With r2SCAN, we obtain for Au2Bi2Mg5 (Cmce, orthorhombic) a n(Au 5d) per atom summed over filled states of 9.8, an occupied Au 5d band center relative to the Fermi level of -5.23 eV, a n(Bi 6s) per atom summed over filled states of 1.9, an occupied Bi 6s band center relative to the Fermi level of -11.08 eV, a n(Bi 6p) per atom summed over filled states of 4.4 and an occupied Bi 6p band center relative to the Fermi level of -2.50 eV.
With r2SCAN, we obtain for AgBrF3Rb2 (Amm2, orthorhombic) a n(Rb 4p) per atom summed over filled states of 6.0, a DOS-weighted average of E − E_VBM over occupied Rb 4p states of -9.18 eV, a n(Ag 4d) per atom summed over filled states of 9.4, a DOS-weighted average of E − E_VBM over occupied Ag 4d states of -3.48 eV, a n(Br 4p) per atom summed over filled states of 5.5 and a DOS-weighted average of E − E_VBM over occupied Br 4p states of -1.33 eV.
With r2SCAN, we obtain for GePt2SbSr (P2_1/m, monoclinic) a n(Pt 5d) per atom summed over filled states of 9.1, an occupied Pt 5d band center relative to the Fermi level of -3.67 eV, a n(Ge 4s) per atom summed over filled states of 1.5, an occupied Ge 4s band center relative to the Fermi level of -8.89 eV, a n(Ge 4p) per atom summed over filled states of 3.0 and an occupied Ge 4p band center relative to the Fermi level of -3.40 eV.
Calculations on Al2NiRu (Fm-3m, cubic) with r2SCAN yield a n(Ni 3d) per atom summed over filled states of 8.9, an occupied Ni 3d band center relative to the Fermi level of -2.66 eV, a n(Ru 4d) per atom summed over filled states of 7.8, an occupied Ru 4d band center relative to the Fermi level of -2.95 eV, a n(Al 3p) per atom summed over filled states of 2.1 and an occupied Al 3p band center relative to the Fermi level of -4.67 eV.
With r2SCAN, we obtain for Ca2Ni2Sn (C2/c, monoclinic) a n(Ni 3d) per atom summed over filled states of 9.0, an occupied Ni 3d band center relative to the Fermi level of -1.61 eV, a n(Sn 5s) per atom summed over filled states of 1.6, an occupied Sn 5s band center relative to the Fermi level of -7.78 eV, a n(Sn 5p) per atom summed over filled states of 3.7 and an occupied Sn 5p band center relative to the Fermi level of -2.76 eV.
Calculations on CCr2Ge2Zr2 (C2/m, monoclinic) with r2SCAN yield a n(Zr 4d) per atom summed over filled states of 3.0, an occupied Zr 4d band center relative to the Fermi level of -2.84 eV, a n(Cr 3d) per atom summed over filled states of 5.1, an occupied Cr 3d band center relative to the Fermi level of -2.47 eV, a n(Ge 4s) per atom summed over filled states of 1.3 and an occupied Ge 4s band center relative to the Fermi level of -9.71 eV.
With r2SCAN, we obtain for Pd2Si (R-3m, rhombohedral) a n(Pd 4d) per atom summed over filled states of 9.3, an occupied Pd 4d band center relative to the Fermi level of -3.87 eV, a n(Si 3p) per atom summed over filled states of 2.7 and an occupied Si 3p band center relative to the Fermi level of -4.60 eV.
With r2SCAN, we obtain for S4SbY6 (Cmcm, orthorhombic) a n(Y 4d) per atom summed over filled states of 2.2, a n(Sb 5s) per atom summed over filled states of 1.5, an occupied Sb 5s band center relative to the Fermi level of -9.98 eV, a n(Sb 5p) per atom summed over filled states of 3.8, an occupied Sb 5p band center relative to the Fermi level of -3.21 eV and a n(S 3p) per atom summed over filled states of 4.6.